Calculated properties

With rVV10, we obtain for Sn2SSe2Te (P3m1) (remark: without LO-TO splitting) a top zone-centre optical mode of 269 cm-1.